DFT results

| Formula | Space group | System | Theory | DOS within ~0.2 eV of E$_F$ [states/eV per atom] | Mean Fermi velocity ⟨v$_F$⟩ [10⁵ m/s] | Strain-induced change in total energy [meV per atom] | ⟨σ$_∥$⟩ (tension positive) [GPa] |
|---|---|---|---|---|---|---|---|
| Ge2 Ir1 Sr1 | R$\bar{3}$m, #166 | (0001)-plane biaxial strain: +2.25%, cell clamped out of plane | PBEsol | 0.699 | 3.926 | 16.58 | 5.421 |